First-principles data

1. CsRb3C4N4 (space group Fmm2): r2SCAN formation energy per atom -0.4 eV per atom
2. Ag2LaZn3 (space group P6/mmm): MS2 (remark: doubtful: it includes the strain energy of another functional's geometry) formation energy per atom -0.3 eV per atom
3. Ti3Ir2PdAl3 (space group P-62m): PBEsol formation energy per atom -0.8 eV per atom
4. LuInNb2O8 (space group Cm): PBEsol formation energy per atom -2.7 eV per atom
5. MoNiCu (space group I4mm): r2SCAN formation energy per atom 0.1 eV per atom
6. chromium sulfur bromide (space group Pmmn): rVV10 formation energy per atom -0.9 eV per atom
7. Cd6TeSe5 (space group Cm): r2SCAN formation energy per atom -0.7 eV per atom
8. GaAl4P4Bi (space group R3m): PET-OMat-S (machine-learned potential) formation energy per atom -0.4 eV per atom